Computed values

SnC2O6 in C2 by vdW-DF-cx (remark: doubtful: it includes the strain energy of another functional's geometry) => enthalpy of formation -1.20 eV per atom
GeSi4C5 in R3m by PET-MAD-S 1.6 (machine-learned potential) => enthalpy of formation -0.20 eV per atom
ScCrInC in P-6m2 by PBE (remark: doubtful: it includes the strain energy of another functional's geometry) => enthalpy of formation -0.26 eV per atom
rutile-type CrO₂, starting from the rutile prototype by PBE => enthalpy of formation -1.89 eV per atom [measured: formation enthalpy = -598 kJ/mol (298 K)]
GaB5N4P2 in Amm2 by r2SCAN+D3(BJ) (remark: doubtful: it includes the strain energy of another functional's geometry) => enthalpy of formation -0.33 eV per atom
ordered InGa₀.₅Al₀.₅Se₃ in R3, no. 146 by PBE (remark: doubtful: it includes the strain energy of another functional's geometry) => enthalpy of formation -0.51 eV per atom
AlGa₂As₂Sb in Cm, no. 8 by PET-MAD-S 1.6 (machine-learned potential) => enthalpy of formation -0.39 eV per atom
Cr₂CuS₄ in P2/m, no. 10 by LDA (remark: doubtful: it includes the strain energy of another functional's geometry) => enthalpy of formation -0.53 eV per atom
Sn₂CS₂ in I4/mmm, no. 139 by MS2 (remark: doubtful: it includes the strain energy of another functional's geometry) => enthalpy of formation 0.51 eV per atom
LaGe₂TaO₆ in P4/mmm, no. 123 by LDA (remark: doubtful: it includes the strain energy of another functional's geometry) => enthalpy of formation -1.81 eV per atom
MoZrN₂ in P3m1, no. 156 by r2SCAN => enthalpy of formation -0.97 eV per atom
Sr2Ir2O5 in P4/mmm by PBE (remark: doubtful: it includes the strain energy of another functional's geometry) => enthalpy of formation -1.45 eV per atom
LiAuIn2Se4 in I-4 by PBEsol => enthalpy of formation -0.54 eV per atom
low-temperature 4H-MnSrO₃ by r2SCAN (remark: not the ground state; doubtful: it includes the strain energy of another functional's geometry) => enthalpy of formation -2.62 eV per atom
TeMo3O12 in Pm by LDA (remark: doubtful: it includes the strain energy of another functional's geometry) => enthalpy of formation -1.89 eV per atom
Ag₁₀MnBa₃ in Immm, no. 71 by PBE => enthalpy of formation -0.12 eV per atom
AlGaInSb₃ in P3m1, no. 156 by PBEsol => enthalpy of formation -0.08 eV per atom
ordered Ge₂PBr₀.₅I₀.₅ in Cm, no. 8 by PBEsol => enthalpy of formation -0.09 eV per atom
Co₂KCs₂F₉ in P6₃/mmc, no. 194 by PBE+U => enthalpy of formation -2.64 eV per atom
AlNiHf in P6̄2m, no. 189 by LAK => enthalpy of formation -0.63 eV per atom
WSnSe₅ in I4mm, no. 107 by PBE (remark: doubtful: it includes the strain energy of another functional's geometry) => enthalpy of formation 0.13 eV per atom
Ta3VTe8 in P3m1 by PBE+D3(BJ) => enthalpy of formation -0.31 eV per atom
BiAgNi₃ in P6̄m2, no. 187 by LDA => enthalpy of formation 0.42 eV per atom
Al₂Ag₂Sr in I4/mmm, no. 139 by PBEsol => enthalpy of formation -0.25 eV per atom